crystal & symmetry & case & method & remark & heat of solution with respect to the pure elemental solute [eV] \\
\hline
hexagonal YSi₂ & P6/mmm, hexagonal & isolated Ta solute atom & r2SCAN & it replaces Si; with a chemical potential of 0.0 eV for the replaced atom & 1.00 \\
B27-TiB & - & isolated Al solute atom & r2SCAN & it replaces B; with a chemical potential of -1.79 eV for the replaced atom & 1.30 \\
pyrochlore Ir₂Bi₂O₇ & - & isolated Cu solute atom & r2SCAN & it replaces Bi; with a chemical potential of -1.61 eV for the replaced atom & -1.01 \\
orthorhombic Co₂Si & Pnma, orthorhombic & isolated Ge solute atom & r2SCAN & it replaces Si; with a chemical potential of -0.96 eV for the replaced atom & 0.11 \\
Co2B & I4/mcm & dilute As solute & r2SCAN & it replaces B; with a chemical potential of -0.57 eV for the replaced atom & 1.90 \\
Fe2P-type Pd₂Ge & - & isolated Cu solute atom & r2SCAN & it replaces Pd; with a chemical potential of -0.73 eV for the replaced atom & 0.11 \\
WCoP & Pnma & dilute Al solute & r2SCAN & it replaces W; with a chemical potential of 0.0 eV for the replaced atom & 0.15 \\
rock-salt TaC & Fm3̄m, cubic & dilute substitutional Ti impurity at the Ta site (TiTa) & r2SCAN & with a chemical potential of -1.38 eV for the replaced atom & -2.44 \\